PBEsol gives K at the Ga position (K(Ga)) in beta-gallium oxide (octahedral Ga site, -2 charge state) a distance from K to O (the nearest O) of 2.28 Å, a stretching force constant between K and O (the nearest O) of 6.4 eV/Å², a distance from K to O (the 2nd to 3rd nearest O) of 2.36 Å, a stretching force constant between K and O (the 2nd to 3rd nearest O) of 4.8 eV/Å², a distance from K to O (the 4th to 6th nearest O) of 2.44 Å and a stretching force constant between K and O (the 4th to 6th nearest O) of 3.3 eV/Å².